Calculated properties

[r2SCAN] B2 TiCo (Pm-3m): net spin moment = 0.45 μB per atom
[r2SCAN] Na2MnO3 (C2/m): volumetric mass density = 4.02 g/cm3, signed distance to the hull of all other phases (positive above) = -67 meV/atom, E_coh per atom = 4.31 eV per atom
[r2SCAN] Tm2Ir3Al (R-3m): volumetric mass density = 15.04 g/cm3, signed distance to the hull of all other phases (positive above) = 12 meV/atom, N(EF) = 0.47 per eV per atom
[HSE06] LiLuW2O8 (P2/c): calculated direct band gap = 5.19 eV, volumetric mass density = 8.21 g/cm3
[r2SCAN+D4] C5H10PN (P1): volumetric mass density = 1.14 g/cm3, signed distance to the hull of all other phases (positive above) = 177 meV/atom
[PBE] K2NaTlSb2 (Ibam): net spin moment = 0.00 μB per atom
[r2SCAN+rVV10] Th2N2S (P-3m1): volumetric mass density = 9.04 g/cm3, signed distance to the hull of all other phases (positive above) = -284 meV/atom, E_coh per atom = 7.42 eV per atom [measured: density = 9.04 g/cm³ (Ce2O2S type, X-ray density, X-ray diffraction)]
[PBE] LuB2C2 (P4/mbm): E_form = -0.39 eV per atom